Task: estimate the hybrid DFT (HSE06) result for an O vacancy near the interface of Al2O3 on Si(001) (0.5 Å into the amorphous Al2O3 from interface 2, the lower (001) face of Si against Al2O3, at a site bonded to 1 Al + 1 Si) (remark: one site in one model; a metastable level; includes a wider rearrangement of the stack; not converged with the cell's size; a lower structure may be missing; this method missed its lab check; includes rebonding).
Answer: defect level for the vertical transition from charge +2 to +1, measured from the silicon valence band edge 1.02 eV, E$_{relax}$ after vertical transition (+2 → +1) 0.51 eV, defect level for the vertical transition from charge +1 to +2, measured from the silicon valence band edge 0.03 eV, E$_{relax}$ after vertical transition (+1 → +2) 0.49 eV and mass-weighted atomic displacement on charge capture or emission, ΔQ (+2/+1) 5.6 amu^½ Å

Task: estimate the rev-vdW-DF2 result for the reaction HCHO* → CH$_{2}$* + O* on Ir(111) precovered with 1.9 hfac per nm² (1.61 nm² cell, hfac: hexafluoroacetylacetonate) (remark: this method missed its lab check on clean surfaces' barriers; any barrier to entering the layer is left out).
Answer: E$_{TS}$ relative to the gas-phase reactant 0.17 eV

Q: What does r2SCAN-D4/SMD//B3LYP-D4 give for the cleavage of the Si-H bond of Si(GeH$_{3}$)$_{3}$-H (a cluster model of SiGe) by OH⁻ with N(CH$_{3}$)$_{4}$⁺ in aqueous solution (reactants plus 3 explicit H2O, preformed etchant complex conc. 1 M, associative mechanism) (remark: this method missed its lab check)?
A: The ΔG$_{RC}$ relative to isolated reactants (T = 25 °C) is 25.0 kJ/mol, the G$_{rel}$ of the 1st TS (forming Si–O bond, 25 °C, zero at separated reactants) is 49.7 kJ/mol, the relative Gibbs energy of the intermediate adduct (25 °C, separated reactants taken as zero) is 31.0 kJ/mol, the G$_{rel}$ of the second TS (Si–H bond rupture with H transfer, 25 °C, zero at the isolated reactants) is 74.5 kJ/mol and the relative Gibbs energy of the post-reaction complex (25 °C, separated reactants as zero) is -63.6 kJ/mol.

Task: estimate the hybrid DFT (HSE06) result for Fe on Ga's site next to Li on Ga's site in beta-Ga2O3 [C2/m] (charge +1, spin 3, on the Ga site with 4 O at a mean 1.84 Å and the Ga site with 6 O at a mean 2.00 Å, about C1 symmetry, nucleus: Fe with 6 O at 1.71 to 2.13 Å, part of the defect and with the most spin).
Answer: spin density integrated over the atom's Voronoi cell 3.559 electrons, site-projected net spin of s character (PAW sphere) 0.012 electrons, atomic p spin population ρ$_{p}$ (PAW sphere) 0.016 electrons and d-projected spin magnetization within the atom's PAW sphere 3.494 electrons

Q: What does rev-vdW-DF2 give for the reaction SiH$_{4}$* → SiH$_{3}$* + H* on Si-terminated TaSi$_{2}$(10-12) precovered with 3.9 N(CH$_{3}$)$_{2}$ per nm² (simulation cell of 1.53 nm² in the surface plane) (remark: this method missed its lab check on clean surfaces' barriers; the surface itself rearranges; the layer rearranges into a higher form than its reference, and a lower one may exist)?
A: The reverse barrier referenced to the products adsorbed separately is 0.60 eV.

Task: estimate the rev-vdW-DF2 result for the reaction Sc(acac)3* → Sc(acac)2* + acac* on Al/Sc-terminated Al3Sc(111) precovered with 10.3 Sc per nm² (2.03 nm² cell, acac: acetylacetonate) (remark: this method missed its lab check on clean surfaces' barriers; the saddle has no imaginary mode on a rigid slab).
Answer: E$_{TS}$ relative to the gas-phase reactant -11.19 eV

Task: estimate the ωB97M-V/SMD//B3LYP-D4 result for the oxidation of the Zn–Te bond in the ZnTe cluster model Zn(OH)(H$_{2}$O)$_{2}$-TeH by Br$_{2}$ in aqueous solution (stepwise oxidation mechanism, 3 additional explicit waters, etchant concentration 1 mol/L) (remark: this method missed its lab check; the metal has fewer neighbors than in many solids, so may react far more easily than its film; the metal may hold too few waters; ωB97M-V's barriers on metals are below measured ones).
Answer: effective activation Gibbs energy at 25 °C (maximum rise above the lowest preceding minimum, reactants included) 15.1 kJ/mol and log10(k$_{Eyring}$/s⁻¹) per bond at 25 °C with 1 mol/L etchant 10.1

Task: estimate the hybrid DFT (HSE06) result for Si$_{\mathrm{Hf}}$-W$_{\mathrm{Hf}}$ in monoclinic hafnium oxide (charge 0, spin 1, about C1 symmetry, nucleus: O with 1 W at 2.05 Å and 2 Hf at 2.07 to 2.13 Å, 2.05 Å from the atom with the most spin).
Answer: smallest-magnitude principal value of the ¹⁷O hyperfine tensor -1.37 MHz, intermediate-magnitude principal value of the ¹⁷O hyperfine tensor 1.77 MHz, ¹⁷O principal hyperfine coupling constant (largest in magnitude) 6.81 MHz and core-polarization contribution to the ¹⁷O isotropic hyperfine coupling constant 1.25 MHz

Q: What does DD-PBE0 on HSE06 geometries give for C$_{\mathrm{Al}}$-Zn$_{\mathrm{Al}}$ in sapphire (alumina) (charge +2, spin 1, about C1 symmetry, nucleus: C with 3 O at 1.28 to 1.30 Å, part of the defect, 2.81 Å from the atom with the most spin)?
A: The carbon-13 contact hyperfine coupling is -0.05 MHz, the axial component b of the carbon-13 hyperfine tensor (A∥ = a + 2b) is 0.55 MHz and the spin density integrated over the atom's Voronoi cell is 0.001 electrons.

Task: estimate the DFT (r2SCAN) result for an O atom (bonded to 2 In and 2 Ga; 3.83 Å from the defect) at an O vacancy holding one H (charge -1; as H on metal; the missing O was bonded to 1 In and 2 Ga; nearest metals In at 1.7 Å, Ga at 1.9 Å, Ga at 2.4 Å, In at 3.2 Å and Ga at 3.4 Å) in amorphous InGaO_x (In/Ga = 2/1) (remark: not checked against measurements; a learned potential made the glass; it may ionize in a larger cell; metals trap two of the electrons, and in HSE06 such forms are almost never as stable as charge +1; without the cell's charged background, about 0.2 eV higher per unit of positive charge; with the core hole its sign may differ).
Answer: O 1s binding energy shift in the initial-state approximation, relative to the O mean in the pristine film 0.06 eV and initial-state O 1s core-level binding energy shift relative to the same atom in the defect-free structure -0.03 eV

Q: What does DFT (r2SCAN) give for an O atom (bonded to 1 Ga and 2 Zn; 3.15 Å from the defect) at interstitial H (charge +1; as a hydroxyl; nearest metals Ga at 2.4 Å, Ga at 2.4 Å, Ga at 2.5 Å, Ga at 2.9 Å and Zn at 3.1 Å) in amorphous Ga-Zn oxide (Ga:Zn = 5:1) (remark: not checked against measurements; a learned potential made the glass; without the cell's charged background, about 0.2 eV higher per unit of positive charge; with the core hole its sign may differ)?
A: The O 1s binding energy shift in the initial-state approximation, relative to the O mean in the pristine film is -0.08 eV and the initial-state O 1s core-level binding energy shift relative to the same atom in the defect-free structure is 0.15 eV.

Task: estimate the DFT (r2SCAN) result for Ce on Li's site in ferroelectric LiTaO3 [R3c].
Answer: number of unpaired electrons (q = +3) 0.0, number of unpaired electrons (q = +2) 1, number of unpaired electrons (q = +1) 0.0 and Ce local moment for q = +2 (PAW sphere) 0.85 Bohr magnetons

Q: What does HSE06 on r2SCAN geometries give for an O atom (bonded to 2 In and 1 Ga at 1.95 to 2.18 Å) in amorphous In-Ga oxide (In:Ga = 1:1) (defect-free, quenched sample 5) (remark: such values missed their lab check; a learned potential made the glass)?
A: The nuclear quadrupole coupling constant C_Q of ¹⁷O is 2.00 MHz.

Task: estimate the HSE06 on r2SCAN+rVV10 geometries result for ZrO$_{2}$, tetragonal, S.G. P42/nmc, cation sites 3.12% Si and 3.12% Sn (fully relaxed Zr$_{30}$SiSnO$_{64}$ supercell, one special quasi-random structure) (remark: not checked against measurements).
Answer: shift of the highest occupied level from its position in the polar Pca2_1 phase, using anion alignment -0.12 eV and E$_{CBM}$ − E$_{CBM}$(polar Pca21 phase), aligned at the anions 0.13 eV

Task: estimate the rev-vdW-DF2 result for the band of the rock of CH3 bonded to N (mixed with the antisymmetric N-C stretch of CH3 bonded to N; the 3rd highest in wavenumber of 3 such; one mode per cell) at the reacting site after the step SiMe3(NMe2) → SiMe3* + NMe2* on pristine β-Si$_{3}$N$_{4}$(0001) (lateral cell size 1.5 nm²) (remark: such values missed their lab check in r2SCAN+rVV10; the product may have lower forms).
Answer: band position (harmonic approximation) 1051 cm⁻¹

Task: estimate the r2SCAN+rVV10 result for EtSH adsorbed on α-cristobalite SiO2(101) with 4.9 NH2 per nm² (associative (non-dissociative) adsorption at 0.61 nm⁻²) (remark: not checked against measurements; the surface is metastable, as it has a lower form).
Answer: adsorption energy, defined as E(adsorbate/surface) − E(surface) − E(free adsorbate) -0.55 eV

Task: estimate the optB88-vdW//rev-vdW-DF2 result for the reaction Al(hfac)Cl2* → Al(hfac)Cl* + Cl* on Al/Cu-terminated θ-CuAl2(101) (hfac: hexafluoroacetylacetonate) (remark: the same calculation in rev-vdW-DF2 missed its lab check; an earlier saddle may be higher).
Answer: E$_{TS}$ relative to the gas-phase reactant -1.61 eV

Task: estimate the r2SCAN ΔSCF on r2SCAN+rVV10 geometries result for a surface Ta atom (bonded to 10 Ta, and to F of the adsorbate; level with the adsorbate-free surface's top heavy atom; one of 4 alike) beside reacted MoF6 (split into F4Mo (on Ta) and 2 × F (on Ta)) on clean Ta(110) surface (coverage = 0.81/nm2) (remark: its lab check passed, but had no case like this; other products may be lower).
Answer: binding energy of the Ta 4f7/2 photoemission line (zero at the Fermi level, calibrated using one measured line) 22.10 eV, binding energy offset of the tantalum 4f7/2 photoemission peak from the substrate's own peak 0.53 eV, Ta 4f7/2 CLS in the initial-state approximation, relative to the substrate peak 0.66 eV and ΔBE_final(Ta 4f7/2) vs. substrate peak -0.13 eV

Task: estimate the harmonic transition-state theory on RPBE//rev-vdW-DF2 result for the reaction Ni(cyclo[CCHCHCHCH])(Cp)* → Ni(Cp)* + cyclo[CCHCHCHCH]* on Al/Ni-terminated NiAl(110) (remark: an adsorbate's ring lies on the surface, and has nearly left its metal; the saddle has no imaginary mode on a rigid slab).
Answer: log10(k$_{1}$/s⁻¹), forward step, T = 200 °C 9.1, log10(k$_{1}$/s⁻¹), forward step, T = 300 °C 9.7 and log10(k$_{1}$/s⁻¹), forward step, T = 400 °C 10.1

Task: estimate the RPBE at r2SCAN's lattice result for C$_{\mathrm{N}}$-O$_{\mathrm{N}}$ in wurtzite aluminum nitride (defect charge 0, Cs point symmetry).
Answer: mean C–Al distance (defect C to 4 Al neighbours) 1.893 Å and mean O–Al distance (defect O to 3 Al neighbours) 1.943 Å

Task: estimate the LAK on r2SCAN geometries result for the O atom (of those within 4 Å) whose 1s level changes most at an O vacancy holding one H (charge -1; with two electrons trapped on metals) in amorphous In-Ga-Zn oxide (In:Ga:Zn = 3:1:2) (remark: such values missed their lab check; a learned potential made the glass; most sites may ionize in a larger cell; some sites aren't minima in HSE06; some sites include a lasting rearrangement of the glass; most sites are probably less stable than at charge +1).
Answer: mean absolute ¹⁷O NQCC (C_Q) for the 3 sites with a first coordination shell of 2 In and 1 Zn 4.52 MHz

Task: estimate the ωB97X-D3(BJ) result for the transition state of the gas-phase ligand exchange MoF5 + SiCl4 → MoClF4 + SiCl3F (doublet path).
Answer: imaginary frequency magnitude 85 cm⁻¹, q$_{Hirshfeld}$ (first reactant fragment) 0.04 e and net unpaired spin population on the atoms from the first reactant 0.96

Task: estimate the rev-vdW-DF2//r2SCAN+rVV10 result for the reaction CH3* → CH3(g) (desorption of a radical) at a surface C atom on otherwise hydrogen-terminated diamond(110) (neighbouring C atom carrying H, lateral cell area 1.07 nm²) (remark: not checked against measurements).
Answer: desorption energy 2.96 eV

Task: estimate the PBEsol on HSE06 geometries result for the Ta$_{\mathrm{Hf}}$ defect in ordered Hf$_{0.5}$Zr$_{0.5}$O$_{2}$ [Pc] (polar orthorhombic phase, Hf and Zr in alternate (001) planes, charge -1, spin 1, about C1 symmetry, nucleus: Hf with 7 O at 2.05 to 2.27 Å, 3.53 Å from the atom with the most spin).
Answer: spin density integrated over the atom's Voronoi cell 0.009 electrons